First-principles data

PdPt4Ni3 (I4/mmm)
functional: MACE-MPA-0 (machine-learned potential)
average volume per atom: 14.0 Å³/atom

HfN2Zn (I4_1/amd, No. 141)
functional: LDA
ΔEf: -1.20 eV atom⁻¹

AlLaMgY (F-43m, No. 216)
functional: HSE06
density of states N(E) averaged over approximately EF ± 0.4 eV: 0.525 states/eV per atom

IrPt4Al5 (P4/mmm)
functional: PBEsol
lowest ω_opt(Γ) (< 0 if imaginary): 42.85 cm⁻¹

ilmenite-type CuO3V (R-3, No. 148)
functional: r²SCAN
average volume per atom: 9.9 Å³/atom

A15 IrNb3, (111) biaxial strain, ε∥ = +2.4%, ε⊥ = 0
functional: r²SCAN
average distance from each atom to its closest neighbor: 2.687 Å
shortest bond length from Nb to its first coordination sphere: 2.615 Å
first-shell Nb bond distance (max.): 3.218 Å

Au4GeSb3 (Pm-3m, No. 221)
functional: LDA
density of states N(E) averaged over approximately EF ± 0.2 eV: 0.450 states/eV per atom

N6Sb4Se (Pnnm, No. 58)
functional: HSE06
ΔEf: 0.99 eV atom⁻¹

beta-MgMoO4 (C2/m), -0.75% biaxial strain in the (001) plane
functional: PET-OMAD-S (machine-learned potential)
E(ε) − E(0): 0.800 meV/atom
average in-plane normal stress (+ tensile, − compressive): -1.280 GPa

HfIn3Ti12 (Imm2, No. 44), at 3 gigapascals
functional: PBEsol
density of states N(E) averaged over approximately EF ± 0.4 eV: 1.183 states/eV per atom

PbHg2Te3 (P-3m1)
functional: r2SCAN+rVV10
ΔEf: -0.19 eV atom⁻¹

HfKO6TiY (F-43m, No. 216), at 4 gigapascals
functional: mBJ
theoretical electronic band gap: 3.33 eV